Simulation summary

compound & space group & system & experiment & functional & result \\
\hline
YRuPdSi2 (yttrium ruthenium palladium silicide) & I-4m2 & - & - & r2SCAN & crystal density 7.084 g/cm^3; mean nearest-neighbour distance 2.549 Å; lattice constant a 4.059 Å; c 10.04 Å; mean distance d_avg of the 4 nearest atoms from the Pd site 2.407 Å \\
Hf3MoC4 (hafnium molybdenum carbide) & Pmmm & - & - & r2SCAN & crystal density 11.89 g/cm^3; mean nearest-neighbour distance 2.263 Å; lattice constant a 3.222 Å; unit-cell parameter b 4.555 Å; c 6.467 Å; mean distance d_avg of the 6 nearest atoms from the Mo site 2.260 Å \\
CSe & P213 & - & - & rVV10 & crystal density 2.913 g/cm^3; mean nearest-neighbour distance 1.706 Å; lattice constant a 5.920 Å; Se-site bond distance averaged over the first neighbor shell 1.706 Å \\
Au2HPS4 & P1 & - & - & PBEsol & crystal density 5.300 g/cm^3; mean nearest-neighbour distance 1.949 Å; unit-cell parameter b 5.933 Å; c 6.393 Å; mean distance d_avg of the 4 nearest atoms from the Au site 2.700 Å \\
TiCoAgCu & F-43m & - & - & r2SCAN & crystal density 8.265 g/cm^3; mean nearest-neighbour distance 2.628 Å; lattice constant a 6.069 Å; mean distance d_avg of the 8 nearest atoms from the Ag site 2.628 Å \\
SrNb2Pt2 & I4/mmm & - & - & r2SCAN & crystal density 10.14 g/cm^3; mean nearest-neighbour distance 2.803 Å; lattice constant a 4.307 Å; mean distance d_avg of the 5 nearest atoms from the Pt site 2.676 Å \\
ZnCdCa2Te2Se2 & Pmm2 & - & - & r2SCAN & crystal density 4.129 g/cm^3; mean nearest-neighbour distance 2.683 Å; lattice constant a 4.430 Å; unit-cell parameter b 9.237 Å; c 6.595 Å; mean distance d_avg of the 4 nearest atoms from the Ca site 2.927 Å \\
NiTe (nickel telluride) & R-3m & - & NiTe (NiAs type, P63/mmc): density 8.5 g/cm³ (X-ray density, X-ray powder diffraction) & r2SCAN+rVV10 & crystal density 7.825 g/cm^3; mean nearest-neighbour distance 2.462 Å; lattice constant a 3.795 Å; c 19.01 Å; mean distance d_avg of the 6 nearest atoms from the Ni site 2.462 Å \\
TaNi2Al & Fm-3m & -0.5% biaxial strain in the (001) plane & - & r2SCAN & crystal density 10.36 g/cm^3; mean nearest-neighbour distance 2.568 Å; minimum first-shell coordination distance d_min of Al 2.568 Å; maximum first-shell Al–neighbour separation r_max 2.568 Å; relative change in the (001) interplanar spacing 0.771 % \\
Al2In2N3As & Pm & - & - & r2SCAN & crystal density 5.385 g/cm^3; mean nearest-neighbour distance 2.077 Å; lattice constant a 5.892 Å; unit-cell parameter b 3.441 Å; c 6.094 Å; β (conventional cell) 90.85 ° \\
ZrSn3S8 (zirconium tin sulfide) & R-3m & - & - & r2SCAN+D3(BJ) & crystal density 4.183 g/cm^3; mean nearest-neighbour distance 2.570 Å; lattice constant a 7.340 Å; c 17.96 Å; mean distance d_avg of the 3 nearest atoms from the S site 2.573 Å \\
Ca-Ru-Au compound Ca3Ru2Au & P4/mmm & - & - & PBEsol & crystal density 6.874 g/cm^3; mean nearest-neighbour distance 2.885 Å; lattice constant a 3.590 Å; c 9.736 Å; mean distance d_avg of the 8 nearest atoms from the Ru site 2.919 Å \\